## Zr27VTe26 [No. 187]
DFT (r2SCAN) results
shear modulus: 55 GPa
elastic modulus (E): 138 GPa

## HgGaSbTe [No. 31]
hybrid DFT (HSE06) results
theoretical energy band gap: 0.25 eV

## Nb3Te [Pm-3n], (211) surface
DFT (LDA) results
surface energy per unit area: 2.06 J/m^2

## Ca8Mg8(AsO4)7(SeO4)F8 [No. 5]
r²SCANh results
remark: the magnetic order is undecided
magnetic moment per atom: 0.02 μB per atom